Calculated properties

r²SCAN predicts that an Ir atom occupying a Si lattice site (site 1 of 2) in SiO₂ (silicon dioxide) in Ibam, orthorhombic (8.33% Ir doping) has a net spin magnetisation per cell of 1 Bohr magnetons and a largest local spin magnetic moment μ_spin of 0.473 Bohr magnetons.
PBEsol+SOC gives a neutral Pt vacancy defect in SrPtO₃ in Cmcm, orthorhombic (cell size N_atoms = 30) (remark: doubtful: the moment doesn't fit the electron count, so bands are partly filled on this k-mesh) a net spin magnetisation per cell of 1.619 Bohr magnetons, a largest local spin magnetic moment μ_spin of 0.290 Bohr magnetons and a maximum absolute m_orb over all atomic sites of 0.010 Bohr magnetons.